Simulation summary

Within r2SCAN-D4//ωB97X-D3(BJ), the gas-phase dissociative ionization e⁻ + SiH3(tBu) → SiH3⁺ + tBu + 2 e⁻ (remark: not checked against measurements) is found to have an Eth (thermochemical, 0 K) of 11.28 eV.

the gas-phase reaction HfCl4(NH2Me) → HfCl4 + MeNH2 was studied in a collision-limit estimate on PBE0-D3(BJ) (remark: not checked against measurements), where its log10 of the upper limit to the high-pressure-limit rate constant (s⁻¹) at 200 °C equals 6.2, its log10 of the upper limit to the high-pressure-limit rate constant (s⁻¹) at 300 °C equals 8.2 and its log10 of the upper limit to the high-pressure-limit rate constant (s⁻¹) at 400 °C equals 9.6.